Computed values

[r2SCAN with HSE06 band edges] lanthanum lutetium oxide in No. 62, O-site F (F_O), site 4c at 0.45 0.25 0.62 (remark: further charges may be stable): E_ZPL (hole capture, initial charge -1) = 5.02 eV, lattice relaxation energy for hole capture by the -1 charge state = 1.17 eV, mean phonon energy Eph for capture of a hole by the -1 charge state = 37 meV, lower bound on the electron–phonon coupling strength (Huang–Rhys S) for hole capture at defect charge -1 = 31.9, classical barrier height Eb for nonradiative h⁺ capture at q = -1 = 3.18 eV, peak photon energy emitted if hole capture by the -1 charge state is radiative = 3.85 eV
[r2SCAN+rVV10 with HSE06 band edges] CsErCdTe3 in No. 63, Cd monovacancy (V_Cd): zero-phonon line energy E_ZPL for capture of an electron by the defect with charge -1 = 1.43 eV, lattice relaxation energy for electron capture by the -1 charge state = 0.55 eV, average vibrational quantum for electron capture by a centre of charge -1 = 11 meV, HR factor S, lower limit (e⁻ capture, charge state -1) = 51.2, classical electron capture barrier for charge state -1 = 0.36 eV, emission peak energy for radiative electron capture in charge state -1 = 0.88 eV